## Y4CPSe2 (No. 10)
DFT-r2SCAN results
(ρλ)_max (worst transport axis): 31.2 ×10⁻¹⁶ Ω m²

## CaBe2Ge2-type ThCo2P2
DFT-r2SCAN results
(ρλ)_max (worst transport axis): 135 ×10⁻¹⁶ Ω m²

## Sc6Fe2Sn (Immm)
DFT-r2SCAN results
(ρλ)_max (worst transport axis): 62.7 ×10⁻¹⁶ Ω m²
current spin polarisation P: 5 %

## PdPt15Zn4 (No. 123)
DFT-r2SCAN results
(ρλ)_max (worst transport axis): 11.9 ×10⁻¹⁶ Ω m²